DFT results

cubic AuNi₄Sc (#216) by r²SCAN -> L* 83, CIELAB red-green coordinate a* 1, b* value 10, chroma C* 10
monoclinic Hg₃TlSe₂ (#12) by r²SCAN+rVV10 -> average Bader volume of Tl 28.9 Å^3, average Bader volume of Hg 26.5 Å^3, average Bader volume of Se 28.4 Å^3
K2VSe3 (P-1) by r²SCAN+rVV10 -> volume per atom 30.1 Å³/atom
Ca2Y3Se6 (C2/m) by r²SCAN+rVV10 -> 400–700 nm absorption cross section per volume of a sphere in water in the small-particle limit 0.96 μm²/μm³, 700–1350 nm absorption cross section per volume of a sphere in water in the small-particle limit 11 μm²/μm³
NbCo2B2 (I4/mmm) by r²SCAN -> 400–700 nm absorption cross section per volume of a sphere in water in the small-particle limit 15 μm²/μm³, 700–1350 nm absorption cross section per volume of a sphere in water in the small-particle limit 4.3 μm²/μm³
monoclinic Ru₁₁RhBa₂₀O₄₈ (#6) by r²SCAN -> volume per atom 15.9 Å³/atom
monoclinic C₅H₁₀N₂O (#9) by r²SCAN+rVV10 -> energy offset between the first and second valence bands 0.00 eV
monoclinic AuFrSiS₃ (#12) by r²SCAN+rVV10 -> average QTAIM charge of Fr 0.85 e, average QTAIM charge of Au 0.03 e, average QTAIM charge of Si 2.68 e, average QTAIM charge of S -1.19 e
monoclinic GaRb₃O₃ (#12) by r²SCAN -> O 2p electron count per atom (filled states) 5.2, normalized first moment of the occupied O 2p projected density of states about the VBM -0.98 eV
orthorhombic Sc₂Ra₂O₅ (#55) by r²SCAN -> volume per atom 16.4 Å³/atom
monoclinic Ga₆Rh (#15) by r²SCAN -> interband part of Im ε(ω) at a photon energy of 3 eV 21, interband part of Im ε(ω) at a photon energy of 5 eV 7.9
Nb2RhPt (P4/mmm) by r²SCAN -> real part ε_1 of the complex permittivity for 633 nm light -3.9, imaginary part of the dielectric function at 633 nm 37